Compound; Space group; System; Method; Remark; Result
decomposition of SiHBr* into SiBr* and H* over Si/Ti-terminated TiSi2(131) in the C54 phase (lattice constants ordered a < b < c); -; -; RPBE//rev-vdW-DF2; not checked against measurements; reaction energy (each species adsorbed separately) 0.82 eV
the reaction Ta((CH3)3CN)(N(CH3)2)* → Ta(N(CH3)2)* + (CH3)3CN* on N-terminated ε-TaN(10-11); -; -; optB88-vdW//rev-vdW-DF2; "the same calculation in rev-vdW-DF2 missed its lab check; the saddle has no imaginary mode on a rigid slab"; activation barrier from the adsorbed reactant 1.03 eV
w-AlN; -; (0001) epitaxial film, in-plane biaxial strain +1%; r2SCAN+rVV10; -; "density 3.235 g/cm³; effective polar phonon frequency (perpendicular to c) 663 cm-1; effective polar phonon frequency (along c) 611 cm-1"
Hf-substituted wurtzite Al0.75Sc0.25N (cation-site fraction 18.8%) with compensating cation vacancies (cation-site fraction 6.25%); -; σ = 0, monodomain, single SQS configuration, Al24Sc12Hf9N48; r2SCAN+rVV10; not checked against measurements; "elastic constant C11 276 GPa; elastic constant C12 171 GPa; elastic constant C13 135 GPa; elastic constant C33 158 GPa; elastic constant C44 120 GPa"
antipolar orthorhombic (Pbca) Hf0.5Zr0.5O2 with Ge on 6.25% of the cation sites and uncompensated vacancies on 1.56% of the O sites; -; stress-free, one quasi-random Hf15Zr15Ge2O63 cell; DFT-PBEsol; not checked against measurements; "shortest edge of the pseudocubic cell 5.004 Å; middle edge of the pseudocubic cell 5.062 Å; longest edge of the pseudocubic cell 5.223 Å"
HfZrO4 (hafnium zirconate); P-1, No. 2; Gd substituting for Zr, alloy with ordered site occupancies; r2SCAN with HSE06 band edges + a polaron self-interaction correction; "a charge may not be stable; this method missed its lab check on levels"; "zero phonon line (electron capture at charge 0) 4.61 eV; relaxation energy (electron capture at charge 0) 1.05 eV; mean phonon energy (electron capture at charge 0) 49 meV; lower bound on the Huang Rhys factor (electron capture at charge 0) 21.4; classical barrier to nonradiative capture (electron capture at charge 0) 3.01 eV; emission width at 300 K (electron capture at charge 0) 0.62 eV"
elementary step SiF2I2* + * → SiFI2* + F* on tetragonal WSi2(112) with Si termination; -; -; harmonic transition-state theory on RPBE//rev-vdW-DF2; a lower path, on which other bonds change too, may exist; log10 of the reaction probability per collision from the gas (300 °C) -16.2
gaseous GeCl3(OAc); -; name: (acetato)trichlorogermane; ωB97M-V//ωB97X-D3(BJ); -; "O 2p share of the orbital emptied by vertical ionization 81 %; C 2p share of the orbital emptied by vertical ionization 8 %; Cl 3p share of the orbital emptied by vertical ionization 7 %; root-mean-square radius of the orbital emptied by vertical ionization 1.6 Å"
gas-phase CO⁺ formation via e⁻ + Ru(C2H4)(CO)3 → Ru(C2H4)(CO)2 + CO⁺ + 2e⁻; -; -; r2SCAN-D4//ωB97X-D3(BJ); not checked against measurements; thermochemical threshold energy at 0 K 15.61 eV
HF adsorbate on a bare β-Si3N4(0001) slab; -; coverage 0.67 per nm², reacted: split into F (on Si) and H (on N), 1 F-H bond opened; r2SCAN+rVV10; the surface is metastable, as it has a lower form; nonlocal dispersion term of the adsorption energy -0.08 eV
interstitial O in amorphous Ga-Zn oxide (Ga:Zn = 2:1); -; at a site where it rests at charge 0 as a peroxide ion, with O bonded to Ga at 1.94 Å, Ga at 1.96 Å, and O bonded to Ga at 1.89 Å, Zn at 2.33 Å; HISS; "a learned potential made the glass; not checked against measurements, and a related check on crystals missed; a single hole may be bound too weakly; one site in one model"; "transition level below conduction band (0/-1) 2.05 eV; transition level below conduction band (-1/-2) 2.18 eV; transition level above valence band (0/-1) 1.75 eV; transition level above valence band (-1/-2) 1.61 eV"
monolayer MoS2; -; one impact of a neutral 35 eV Ar atom, incident perpendicular to a 0 K slab, targeted 0.1 Å from the middle of the widest opening between the top atoms, undeflected path passing 1.73 Å from one top S atom and 1.87 Å from another, depths positive below and negative above the uppermost host atom; r2SCAN molecular dynamics; one trajectory, not a mean; gain in potential energy (at 345 fs) 10.65 eV
InGaZnO4 (amorphous, quench rate = 270 K/ps); -; "O atom (bonded to 1 In and 2 Ga; 3.38 Å from the defect) at interstitial H (charge -1; as a hydroxyl; nearest metals Ga at 2.3 Å, Ga at 2.8 Å, In at 3.3 Å, In at 3.3 Å and In at 3.6 Å)"; DFT-r2SCAN; "such values missed their lab check; a learned potential made the glass; metals trap two of the electrons, and in HSE06 such forms are almost never as stable as charge +1"; "quadrupole coupling C_Q of ¹⁷O 5.97 MHz; field-gradient asymmetry η 0.39"
Mo (molybdenum); Im-3m, No. 229; V solute substituting for Mo at the screw dislocation with Burgers vector 1/2⟨111⟩, b = 1/2⟨111⟩, line direction ⟨111⟩, defect spacing of 8.1 Å along the line; RPBE on PBEsol geometries; "the same calculation in r2SCAN missed its lab check in other metals; only the best place tried, as it's hardly bound or is repelled"; binding energy to the dislocation (positive if they attract) 0.03 eV
(100)-oriented Si0.5Ge0.5 with every surface dimer passivated as Si–OH and Ge–H, on alternate sides of the dimer row; -; etch step (*Ge)(*GeH)(*Si)Si(OH) + H2O(g) → (*Ge)(*GeH)Si(OH)2 + *SiH (H2O breaking the Si-Si back bond), Si site with initial bond lengths Si–O 1.66 Å, Si–Si 2.36 Å, Si–Ge 2.40 and 2.47 Å, cleavage of the 2.36 Å bond, 1.22 nm² surface cell; transition-state theory on HSE06-D3(BJ)//r2SCAN+rVV10 with a ωB97M-V cluster correction; "r2SCAN+rVV10 missed its lab check on barriers; one random arrangement of the alloy"; "log10 of the rate of crossing the barrier in s⁻¹ (from the gas at 1 Torr, per free site, 25 °C) -17.0; log10 of the rate of crossing the barrier in s⁻¹ (from the gas at 1 Torr, per free site, 250 °C) -9.1; log10 of the rate of crossing the barrier in s⁻¹ (from the gas at 1 Torr, per free site, 600 °C) -4.7; log10 of the rate constant of crossing the barrier in s⁻¹ (from the adsorbed state, 25 °C) -15.8; log10 of the rate constant of crossing the barrier in s⁻¹ (from the adsorbed state, 250 °C) -3.8; log10 of the rate constant of crossing the barrier in s⁻¹ (from the adsorbed state, 600 °C) 2.6"
amorphous SiOₓ with x = 1.75 (modelled as Si40O70); -; one H2O molecule, at one cell's bottleneck, in a ring of 7 Si and 6 O atoms, centred 1.98 Å from the nearest atom of the undisturbed glass, closest contact H to O 1.80 Å, at the transition state; r2SCAN+rVV10; the glass is a bond-switching model; "Bader charge of the molecule -0.02 e; longest bond length in the molecule 0.969 Å; largest displacement of an atom of the glass 0.59 Å; strain energy of the glass 0.48 eV"